compound  symmetry  theory  result
Ba2Mg3AlGe4  P-4m2, no. 115  r²SCAN  elastic constant (C11) 85.3 GPa; elastic constant (C12) 33.9 GPa; elastic constant (C13) 29.5 GPa; elastic constant (C33) 93.1 GPa; elastic constant (C44) 35.4 GPa; elastic constant (C66) 29.6 GPa
potassium magnesium trichloride (KMgCl3)  P4/mbm, no. 127  r²SCAN  elastic constant (C11) 56.4 GPa; elastic constant (C12) 19.2 GPa; elastic constant (C13) 26.4 GPa; elastic constant (C33) 65.3 GPa; elastic constant (C44) 21.4 GPa; elastic constant (C66) 22.6 GPa
ordered WTe0.5Se1.5  Pm, no. 6  r²SCAN+rVV10  elastic constant (C46) -5.5 GPa
Ca2FeNi3P4  P-4m2, no. 115  r²SCAN  elastic constant (C11) 190 GPa; elastic constant (C12) 66.7 GPa; elastic constant (C13) 82.8 GPa; elastic constant (C33) 185 GPa; elastic constant (C44) 69.2 GPa; elastic constant (C66) 45.9 GPa
BaZn5  Cmcm, no. 63  r²SCAN  elastic constant (C11) 101 GPa; elastic constant (C12) 38.1 GPa; elastic constant (C13) 29.4 GPa; elastic constant (C22) 94.6 GPa; elastic constant (C23) 45.3 GPa; elastic constant (C33) 96.7 GPa
Ta4Nb3Au  Pmmm, no. 47  r²SCAN  elastic constant (C11) 273 GPa; elastic constant (C12) 159 GPa; elastic constant (C13) 158 GPa; elastic constant (C22) 268 GPa; elastic constant (C23) 146 GPa; elastic constant (C33) 309 GPa
RbBO2  R-3c  r²SCAN  elastic constant (C11) 69.2 GPa; elastic constant (C12) 34.0 GPa; elastic constant (C13) 23.5 GPa; elastic constant (C33) 29.5 GPa; elastic constant (C44) 9.8 GPa; elastic constant (C14) -1.8 GPa
Al4(P2S6)3  C2, no. 5  r²SCAN+rVV10  elastic constant (C46) -1.8 GPa
ordered Cs0.5Li0.5F  C2/c, no. 15  r²SCAN  elastic constant (C46) 0.0 GPa
Sr8Mn2FeN8  C2/m, no. 12  r²SCAN  elastic constant (C44) 36.4 GPa; elastic constant (C55) 30.3 GPa; elastic constant (C66) 36.1 GPa; elastic constant (C15) 10.1 GPa; elastic constant (C25) -4.5 GPa; elastic constant (C35) 6.0 GPa
zirconium silicon selenide (ZrSiSe)  P4/nmm, no. 129  r²SCAN  elastic constant (C11) 243 GPa; elastic constant (C12) 57.5 GPa; elastic constant (C13) 63.6 GPa; elastic constant (C33) 49.0 GPa; elastic constant (C44) 74.2 GPa; elastic constant (C66) 118 GPa
BaMg2V2O8  R-3, no. 148  r²SCAN  elastic constant (C11) 183 GPa; elastic constant (C12) 68.3 GPa; elastic constant (C13) 43.1 GPa; elastic constant (C33) 71.6 GPa; elastic constant (C44) 49.7 GPa; elastic constant (C14) -8.5 GPa
Ni2VGe  P21/m, no. 11  r²SCAN  elastic constant (C11) 304 GPa; elastic constant (C12) 137 GPa; elastic constant (C13) 102 GPa; elastic constant (C22) 263 GPa; elastic constant (C23) 156 GPa; elastic constant (C33) 163 GPa
PaO(AsO4)  C2/c, no. 15  r²SCAN  elastic constant (C44) 12.9 GPa; elastic constant (C55) 73.7 GPa; elastic constant (C66) 24.4 GPa; elastic constant (C15) 36.2 GPa; elastic constant (C25) 4.7 GPa; elastic constant (C35) -34.5 GPa
TmWO4Cl  P-1, no. 2  r²SCAN  elastic constant (C24) -3.7 GPa; elastic constant (C25) 3.9 GPa; elastic constant (C26) -15.7 GPa; elastic constant (C34) -3.8 GPa; elastic constant (C35) 5.8 GPa; elastic constant (C36) 14.5 GPa
Sc3Zr2Sb3  P63/mcm, no. 193  r²SCAN  elastic constant (C11) 167 GPa; elastic constant (C12) 76.5 GPa; elastic constant (C13) 42.3 GPa; elastic constant (C33) 185 GPa; elastic constant (C44) 46.1 GPa